C$_2$GaNb$_4$P (space group P-6m2, No. 187), at p = 3 GPa; PBEsol; electronic DOS in a window of about ±0.2 eV centered on the Fermi energy 0.366 states/eV per atom
Se$_3$Ta$_2$ (space group P2$_1$/m, No. 11), under biaxial strain of -3% in the (001) plane; HSE06; electronic DOS in a window of about ±0.2 eV centered on the Fermi energy 0.312 states/eV per atom; energy difference ΔE with respect to the unstrained lattice 17.98 meV per atom; average in-plane stress (tensile positive) -4.980 GPa
CoNiSi$_2$V$_2$ (space group P-4m2, No. 115), under biaxial strain of -0.5% in the (001) plane; optB88-vdW; electronic DOS in a window of about ±0.2 eV centered on the Fermi energy 1.068 states/eV per atom; largest local magnetic moment (spin contribution) 0.277 μB
Hf$_2$S (dihafnium sulfide) (space group P6$_3$/mmc, No. 194); WC (remark: doubtful); electronic DOS in a window of about ±0.2 eV centered on the Fermi energy 0.472 states/eV per atom
WZr$_3$ (space group Immm, No. 71); r²SCAN; electronic DOS in a window of about ±0.2 eV centered on the Fermi energy 0.969 states/eV per atom; mean Fermi velocity ⟨v$_F$⟩ 3.881 10⁵ m/s; G$_{Hill}$ 47.94 GPa; Young's modulus E in the Hill approximation 126.2 GPa; Hill-averaged Poisson ratio 0.316; longitudinal wave speed c$_L$ in a polycrystal 4.455 km/s
Co$_2$Sc$_2$Zr$_3$ (space group C2/m, No. 12), at p = 6 GPa; PBEsol; electronic DOS in a window of about ±0.2 eV centered on the Fermi energy 1.073 states/eV per atom
Zn4SeTe3 (space group Cmmm); PBEsol; electronic DOS in a window of about ±0.2 eV centered on the Fermi energy 0.438 states/eV per atom; G$_{Hill}$ 25.02 GPa; Young's modulus E in the Hill approximation 66.89 GPa; Hill-averaged Poisson ratio 0.337; longitudinal wave speed c$_L$ in a polycrystal 3.823 km/s; v$_t$ (polycrystal) 1.898 km/s
Heusler Co$_2$MnSn; HSE06; electronic DOS in a window of about ±0.2 eV centered on the Fermi energy 0.562 states/eV per atom; electron spin polarization in an energy window around E$_F$ -49.73 %; largest local magnetic moment (spin contribution) 3.799 μB [measured: ordered moment = 3.6 μB (L2_1, for Mn)]